Simulation summary

| Crystal | Space group | System | Method | Remark | Result | lab value |
|---|---|---|---|---|---|---|
| Mo6WNb | #123 | neutral V_W, 32 atoms per supercell | MGGAC | - | average DOS within approximately ±0.4 eV of the Fermi level 0.611 states/eV per atom | - |
| IrAl3 | P63/mmc | As substituting for Ir, 5.56% As | HSE06 | - | average DOS within approximately ±0.4 eV of the Fermi level 0.190 states/eV per atom | - |
| Zr6RhAs2 | P31m | neutral N interstitial, 27-atom cell | HSE06 | - | average DOS within approximately ±0.4 eV of the Fermi level 0.488 states/eV per atom | - |
| AlNb3C2N2 | #156 | neutral V_C (site 1 of 2), 32 atoms per supercell | rMS-RPBEl | - | average DOS within approximately ±0.4 eV of the Fermi level 0.438 states/eV per atom | - |
| NbSe4 | #15 | - | PBEsol | - | average DOS within approximately ±0.4 eV of the Fermi level 0.270 states/eV per atom | - |
| Fe3MoHf2 | #166 | - | PBEsol | not the ground state | average DOS within approximately ±0.4 eV of the Fermi level 1.063 states/eV per atom; spin polarisation of the electronic states near the Fermi level -16.72 %; largest atomic spin magnetic moment 0.671 Bohr magnetons | - |
| BaZnGa | P-6m2 | Li substituting for Ga, 1 in 8 | PBEsol | - | average DOS within approximately ±0.4 eV of the Fermi level 0.853 states/eV per atom | - |
| Cu7LaO12 | #204 | - | PBEsol | - | average DOS within approximately ±0.4 eV of the Fermi level 0.464 states/eV per atom | - |
| ZrSc3N4 | #65 | neutral V_Sc (site 2 of 2), 32 atoms per supercell | r²SCAN+D3(BJ) | - | average DOS within approximately ±0.4 eV of the Fermi level 0.083 states/eV per atom | - |
| IrPt2CuAl8 | C222 | neutral Cu-on-Pt antisite (next to 8 Al and 2 Ir), 36-atom cell | HSE06 | - | average DOS within approximately ±0.4 eV of the Fermi level 0.343 states/eV per atom | - |
| Nb4Ta3C2N5 | #156 | S_N (site 1 of 5), S doping level: 6.67% | r2SCAN | - | average DOS within approximately ±0.4 eV of the Fermi level 0.312 states/eV per atom | - |
| Ru3CuAl6 | Amm2 | - | HSEsol | - | average DOS within approximately ±0.4 eV of the Fermi level 0.258 states/eV per atom | - |
| SnTi2 | #194 | - | r²SCAN+SOC | doubtful: the average over energy may be far from the value at the Fermi level itself, and can even change the other way | average DOS within approximately ±0.4 eV of the Fermi level 0.784 states/eV per atom | - |
| InPd5 | #155 | neutral V_Pd (next to 3 In and 9 Pd), 24 atoms per supercell | HSE06 | - | average DOS within approximately ±0.4 eV of the Fermi level 0.518 states/eV per atom | - |
| PtPd5La2Si | #8 | - | r2SCAN | - | average DOS within approximately ±0.4 eV of the Fermi level 0.390 states/eV per atom | - |
| Ti3NbN4 | Pm-3m | Bi substituting for Nb, 1 in 4 | HISS | - | average DOS within approximately ±0.4 eV of the Fermi level 0.265 states/eV per atom | - |
| MnTe2 | Cmcm | neutral Te-on-Mn antisite, 24-atom cell | r²SCAN+rVV10 | - | average DOS within approximately ±0.4 eV of the Fermi level 0.321 states/eV per atom; spin polarisation of the electronic states near the Fermi level 13.80 %; total spin moment m_s of the cell 3.353 Bohr magnetons; largest atomic spin magnetic moment 3.721 Bohr magnetons | - |
| PtCa2Ge2 | #12 | neutral Ge_Pt, 30 atoms per supercell | BEEF-vdW | - | average DOS within approximately ±0.4 eV of the Fermi level 0.384 states/eV per atom | - |
| Pd2Si | #225 | - | MGGAC | - | average DOS within approximately ±0.4 eV of the Fermi level 0.449 states/eV per atom | - |
| Co7P4 | #187 | neutral V_P (8-fold site), 33 atoms per supercell | PBEsol | - | average DOS within approximately ±0.4 eV of the Fermi level 0.921 states/eV per atom; spin polarisation of the electronic states near the Fermi level -27.68 %; total spin moment m_s of the cell 7.713 Bohr magnetons; largest atomic spin magnetic moment 1.663 Bohr magnetons | - |
| ScFe4Ga4Al4 | I4/mmm | neutral Fe vacancy, 26-atom cell | HSE06 | - | average DOS within approximately ±0.4 eV of the Fermi level 0.301 states/eV per atom; spin polarisation of the electronic states near the Fermi level -26.01 %; total spin moment m_s of the cell 15.84 Bohr magnetons; largest atomic spin magnetic moment 2.626 Bohr magnetons | - |
| Mo3TaGe4Si4 | #6 | Ga_Si (next to 3 Ge, 3 Mo, 2 Si and 1 Ta), Ga doping level: 25% | optB88-vdW | - | average DOS within approximately ±0.4 eV of the Fermi level 0.415 states/eV per atom | - |
| 4Hb-TaSe2 | P63/mmc | Ru substituting for Ta (site 2 of 2), 1 in 12 | vdW-DF3-opt1 | - | average DOS within approximately ±0.4 eV of the Fermi level 0.401 states/eV per atom | - |
| Al5InSr4Ba | #187 | - | r²SCAN-L | - | average DOS within approximately ±0.4 eV of the Fermi level 0.588 states/eV per atom | - |
| Ta4N3 | #69 | - | r2SCAN | - | average DOS within approximately ±0.4 eV of the Fermi level 0.296 states/eV per atom | - |
| Rh3W | #194 | Fe_W, 1 out of 6 | HSE06 | - | average DOS within approximately ±0.4 eV of the Fermi level 0.512 states/eV per atom; spin polarisation of the electronic states near the Fermi level 15.22 %; total spin moment m_s of the cell 6.798 Bohr magnetons; largest atomic spin magnetic moment 3.804 Bohr magnetons | - |
| r-Al2Ti | - | Pd_Ti, 1 out of 8 | optB88-vdW | - | average DOS within approximately ±0.4 eV of the Fermi level 0.468 states/eV per atom | - |
| AlLa3O | #221 | S_O, 1 out of 8 | HSE06 | - | average DOS within approximately ±0.4 eV of the Fermi level 0.516 states/eV per atom | - |
| L12 Fe3Ga | Pm-3m | - | LDA (VWN) | - | average DOS within approximately ±0.4 eV of the Fermi level 0.771 states/eV per atom; spin polarisation of the electronic states near the Fermi level -20.22 %; largest atomic spin magnetic moment 2.311 Bohr magnetons | Fe3Ga (Fm-3m): ordered moment = 1.5 μB (for Fe, 298 K, site A) |
| AlNb2C MAX phase | #194 | Pt_Nb, 1 out of 16 | TM | - | average DOS within approximately ±0.4 eV of the Fermi level 0.393 states/eV per atom | - |
| GaFe4Ge3 | #146 | - | PBEsol | - | average DOS within approximately ±0.4 eV of the Fermi level 0.853 states/eV per atom; spin polarisation of the electronic states near the Fermi level -53.35 %; largest atomic spin magnetic moment 1.408 Bohr magnetons | - |
| Sc3C2Sb | #194 | - | PBEsol | - | average DOS within approximately ±0.4 eV of the Fermi level 0.521 states/eV per atom | - |